Crystal, Symmetry, System, Theory, Remark, Result
wurtzite AlN, No. 186, "boron–oxygen complex (B_Al–O_N), in its lowest form at each charge", DD-r²SCAN, not checked against measurements, "lowest principal value of the elastic dipole (positive if it expands the crystal) (charge -1, Fermi level at the valence band top) -11.4 eV; middle principal value of the elastic dipole (positive if it expands the crystal) (charge -1, Fermi level at the valence band top) -8.1 eV; highest principal value of the elastic dipole (positive if it expands the crystal) (charge -1, Fermi level at the valence band top) 8.5 eV"
MgO, Fm-3m, "B on Mg's site, in its lowest form at each charge", HSE06 hybrid DFT, not checked against measurements, "lowest principal value of the elastic dipole (positive if it expands the crystal) (charge +1, Fermi level at the valence band top) 1.5 eV; middle principal value of the elastic dipole (positive if it expands the crystal) (charge +1, Fermi level at the valence band top) 1.5 eV; highest principal value of the elastic dipole (positive if it expands the crystal) (charge +1, Fermi level at the valence band top) 7.8 eV"
Hf1 O2, No. 29, "indium in an interstitial position, in the lowest form on its migration path", r2SCAN meta-GGA, a rival form or path lies close; not checked against measurements, "lowest principal value of the elastic dipole (positive if it expands the crystal) (charge +1, Fermi level at the valence band top) 19.5 eV; middle principal value of the elastic dipole (positive if it expands the crystal) (charge +1, Fermi level at the valence band top) 29.8 eV; highest principal value of the elastic dipole (positive if it expands the crystal) (charge +1, Fermi level at the valence band top) 34.5 eV"
alpha-Al2O3, No. 167, "substitutional manganese impurity at the aluminum site, in its lowest form at each charge", r2SCAN meta-GGA, the supercell may bias an open shell's anisotropy; not checked against measurements, "lowest principal value of the elastic dipole (positive if it expands the crystal) (charge +1, Fermi level at the valence band top) -0.5 eV; middle principal value of the elastic dipole (positive if it expands the crystal) (charge +1, Fermi level at the valence band top) -0.5 eV; highest principal value of the elastic dipole (positive if it expands the crystal) (charge +1, Fermi level at the valence band top) 7.7 eV"
alpha-MoSi2, No. 139, substitutional nickel impurity at the molybdenum site, r2SCAN meta-GGA, not checked against measurements, lowest principal value of the elastic dipole (positive if it expands the crystal) -5.2 eV; middle principal value of the elastic dipole (positive if it expands the crystal) -2.7 eV; highest principal value of the elastic dipole (positive if it expands the crystal) -2.7 eV
quartz (SiO2), No. 154, "substitutional yttrium impurity at the silicon site, in its lowest form at each charge", HSEsol, the supercell may bias an open shell's anisotropy; not checked against measurements, lowest principal value of the elastic dipole (positive if it expands the crystal) (charge 0) -4.0 eV; middle principal value of the elastic dipole (positive if it expands the crystal) (charge 0) 2.9 eV; highest principal value of the elastic dipole (positive if it expands the crystal) (charge 0) 12.7 eV
diamond cubic Si, -, "aluminum–lithium complex (Al_Si–Li_i), in its lowest form at each charge", HSE06 hybrid DFT, -, lowest principal value of the elastic dipole (positive if it expands the crystal) (charge 0) 5.9 eV; middle principal value of the elastic dipole (positive if it expands the crystal) (charge 0) 5.9 eV; highest principal value of the elastic dipole (positive if it expands the crystal) (charge 0) 7.7 eV
baddeleyite (ZrO2), -, "substitutional zinc impurity at the zirconium site, in its lowest form at each charge", HSE06 hybrid DFT, not checked against measurements, "lowest principal value of the elastic dipole (positive if it expands the crystal) (charge -2, Fermi level at the valence band top) -2.1 eV; middle principal value of the elastic dipole (positive if it expands the crystal) (charge -2, Fermi level at the valence band top) -0.8 eV; highest principal value of the elastic dipole (positive if it expands the crystal) (charge -2, Fermi level at the valence band top) 7.3 eV"
ZB InP, -, "hydrogen–hydrogen complex (H_i–H_i), in its lowest form at each charge", HSE06 hybrid DFT, -, lowest principal value of the elastic dipole (positive if it expands the crystal) (charge 0) 1.8 eV; middle principal value of the elastic dipole (positive if it expands the crystal) (charge 0) 2.7 eV; highest principal value of the elastic dipole (positive if it expands the crystal) (charge 0) 2.7 eV
wurtzite ZnO, No. 186, "substitutional arsenic impurity at the zinc site, in its lowest form at each charge", DD-r²SCAN, not checked against measurements, "lowest principal value of the elastic dipole (positive if it expands the crystal) (charge +3, Fermi level at the valence band top) 11.5 eV; middle principal value of the elastic dipole (positive if it expands the crystal) (charge +3, Fermi level at the valence band top) 15.3 eV; highest principal value of the elastic dipole (positive if it expands the crystal) (charge +3, Fermi level at the valence band top) 15.3 eV"
hexagonal La2O3, -, "nitrogen–vacancy complex (N_O–Vac_O), in the lowest form on its migration path", HSE06 hybrid DFT, a rival form or path lies close; not checked against measurements, "lowest principal value of the elastic dipole (positive if it expands the crystal) (charge -1, Fermi level at the valence band top) 6.2 eV; middle principal value of the elastic dipole (positive if it expands the crystal) (charge -1, Fermi level at the valence band top) 10.0 eV; highest principal value of the elastic dipole (positive if it expands the crystal) (charge -1, Fermi level at the valence band top) 10.5 eV"
HfZrO4, Pc, "Rh on Hf's site, an ordered alloy, in its lowest form at each charge", HSE06 hybrid DFT, the supercell may bias an open shell's anisotropy; not checked against measurements, "lowest principal value of the elastic dipole (positive if it expands the crystal) (charge +1, Fermi level at the valence band top) -6.5 eV; middle principal value of the elastic dipole (positive if it expands the crystal) (charge +1, Fermi level at the valence band top) 1.2 eV; highest principal value of the elastic dipole (positive if it expands the crystal) (charge +1, Fermi level at the valence band top) 8.2 eV"
MnP-type NiSi, Pnma, Mo on Ni's site, DFT (PBEsol), not checked against measurements, lowest principal value of the elastic dipole (positive if it expands the crystal) 6.0 eV; middle principal value of the elastic dipole (positive if it expands the crystal) 9.2 eV; highest principal value of the elastic dipole (positive if it expands the crystal) 11.8 eV
InGaZnO4, P2/m, "interstitial N, with its cations ordered, in its lowest form at each charge", HSE06 hybrid DFT, the supercell may bias an open shell's anisotropy; not checked against measurements, "lowest principal value of the elastic dipole (positive if it expands the crystal) (charge +2, Fermi level at the valence band top) 7.2 eV; middle principal value of the elastic dipole (positive if it expands the crystal) (charge +2, Fermi level at the valence band top) 18.8 eV; highest principal value of the elastic dipole (positive if it expands the crystal) (charge +2, Fermi level at the valence band top) 25.8 eV"
4H-SiC, -, "tin in an interstitial position, in the lowest form on its migration path", DFT (PBEsol), a rival form or path lies close; not checked against measurements, "lowest principal value of the elastic dipole (positive if it expands the crystal) (charge +2, Fermi level at the valence band top) 25.3 eV; middle principal value of the elastic dipole (positive if it expands the crystal) (charge +2, Fermi level at the valence band top) 29.9 eV; highest principal value of the elastic dipole (positive if it expands the crystal) (charge +2, Fermi level at the valence band top) 31.5 eV"
wurtzite BeO, -, "substitutional lithium impurity at the beryllium site, in its lowest form at each charge", HSEsol, not checked against measurements, "lowest principal value of the elastic dipole (positive if it expands the crystal) (charge +1, Fermi level at the valence band top) 5.5 eV; middle principal value of the elastic dipole (positive if it expands the crystal) (charge +1, Fermi level at the valence band top) 10.1 eV; highest principal value of the elastic dipole (positive if it expands the crystal) (charge +1, Fermi level at the valence band top) 11.5 eV"
diamond-cubic Ge, Fd-3m, "Ti on Ge's site, in its lowest form at each charge", r2SCAN meta-GGA, -, "lowest principal value of the elastic dipole (positive if it expands the crystal) (charge -1, Fermi level at the valence band top) 3.2 eV; middle principal value of the elastic dipole (positive if it expands the crystal) (charge -1, Fermi level at the valence band top) 3.2 eV; highest principal value of the elastic dipole (positive if it expands the crystal) (charge -1, Fermi level at the valence band top) 5.6 eV"
monoclinic Ga2O3, -, "hydrogen–oxygen complex (H_i–O_i), in its lowest form at each charge", r2SCAN meta-GGA, not checked against measurements, "lowest principal value of the elastic dipole (positive if it expands the crystal) (charge -1, Fermi level at the valence band top) 14.3 eV; middle principal value of the elastic dipole (positive if it expands the crystal) (charge -1, Fermi level at the valence band top) 19.4 eV; highest principal value of the elastic dipole (positive if it expands the crystal) (charge -1, Fermi level at the valence band top) 21.0 eV"
C54 TiSi2, No. 70, "aluminum–vacancy complex (Al_Ti–Vac_Ti), in the lowest form on its migration path", RPBE, a rival form or path lies close; not checked against measurements, lowest principal value of the elastic dipole (positive if it expands the crystal) -5.9 eV; middle principal value of the elastic dipole (positive if it expands the crystal) -0.7 eV; highest principal value of the elastic dipole (positive if it expands the crystal) 1.8 eV
beta-Si3N4, No. 176, "silicon–vacancy complex (Si_N–Vac_N), in its lowest form at each charge", HSE06 hybrid DFT, not checked against measurements, lowest principal value of the elastic dipole (positive if it expands the crystal) (charge 0) -2.3 eV; middle principal value of the elastic dipole (positive if it expands the crystal) (charge 0) 21.7 eV; highest principal value of the elastic dipole (positive if it expands the crystal) (charge 0) 36.8 eV
zinc-blende Si0.5Ge0.5, -, "tin in an interstitial position, an ordered alloy, in the lowest form on its migration path", DFT (PBEsol), a rival form or path lies close; not checked against measurements, lowest principal value of the elastic dipole (positive if it expands the crystal) (charge 0) 9.9 eV; middle principal value of the elastic dipole (positive if it expands the crystal) (charge 0) 11.7 eV; highest principal value of the elastic dipole (positive if it expands the crystal) (charge 0) 17.8 eV
rhombohedral LaAlO3, R-3c, "interstitial H, in the lowest form on its migration path", r2SCAN meta-GGA, "rough, as the host's stress is far from linear; a rival form or path lies close; not checked against measurements", "lowest principal value of the elastic dipole (positive if it expands the crystal) (charge -1, Fermi level at the valence band top) -2.7 eV; middle principal value of the elastic dipole (positive if it expands the crystal) (charge -1, Fermi level at the valence band top) 12.2 eV; highest principal value of the elastic dipole (positive if it expands the crystal) (charge -1, Fermi level at the valence band top) 13.4 eV"
hafnon (HfSiO4), -, "tungsten in an interstitial position, in the lowest form on its migration path", DFT (PBEsol), the supercell may bias an open shell's anisotropy; not checked against measurements, "lowest principal value of the elastic dipole (positive if it expands the crystal) (charge +2, Fermi level at the valence band top) 12.7 eV; middle principal value of the elastic dipole (positive if it expands the crystal) (charge +2, Fermi level at the valence band top) 12.9 eV; highest principal value of the elastic dipole (positive if it expands the crystal) (charge +2, Fermi level at the valence band top) 25.7 eV"
diamond (C), -, "titanium substitutional, in its lowest form at each charge", r2SCAN meta-GGA, -, "lowest principal value of the elastic dipole (positive if it expands the crystal) (charge -1, Fermi level at the valence band top) 32.7 eV; middle principal value of the elastic dipole (positive if it expands the crystal) (charge -1, Fermi level at the valence band top) 32.7 eV; highest principal value of the elastic dipole (positive if it expands the crystal) (charge -1, Fermi level at the valence band top) 41.0 eV"
alpha-GaN, -, "yttrium–vacancy complex (Y_Ga–Vac_Ga), in the lowest form on its migration path", HSE06 hybrid DFT, a rival form or path lies close; not checked against measurements, "lowest principal value of the elastic dipole (positive if it expands the crystal) (charge -3, Fermi level at the valence band top) 1.9 eV; middle principal value of the elastic dipole (positive if it expands the crystal) (charge -3, Fermi level at the valence band top) 21.2 eV; highest principal value of the elastic dipole (positive if it expands the crystal) (charge -3, Fermi level at the valence band top) 22.9 eV"
cubic In2O3, -, "substitutional selenium impurity at the oxygen site, in its lowest form at each charge", DD-r²SCAN, not checked against measurements, lowest principal value of the elastic dipole (positive if it expands the crystal) (charge 0) 15.2 eV; middle principal value of the elastic dipole (positive if it expands the crystal) (charge 0) 18.5 eV; highest principal value of the elastic dipole (positive if it expands the crystal) (charge 0) 27.7 eV
hcp Co, P63/mmc, Li on Co's site, DFT (PBEsol), the same calculation in RPBE missed its lab check, lowest principal value of the elastic dipole (positive if it expands the crystal) -0.1 eV; middle principal value of the elastic dipole (positive if it expands the crystal) -0.1 eV; highest principal value of the elastic dipole (positive if it expands the crystal) 0.6 eV
α-CaF2, -, "substitutional lanthanum impurity at the calcium site, in its lowest form at each charge", HSE06 hybrid DFT, the supercell may bias an open shell's anisotropy; not checked against measurements, lowest principal value of the elastic dipole (positive if it expands the crystal) (charge 0) 4.9 eV; middle principal value of the elastic dipole (positive if it expands the crystal) (charge 0) 7.6 eV; highest principal value of the elastic dipole (positive if it expands the crystal) (charge 0) 7.6 eV
α-Ti, -, germanium substitutional, r2SCAN meta-GGA, the same calculation in PBEsol missed its lab check, lowest principal value of the elastic dipole (positive if it expands the crystal) -3.9 eV; middle principal value of the elastic dipole (positive if it expands the crystal) -3.9 eV; highest principal value of the elastic dipole (positive if it expands the crystal) -3.2 eV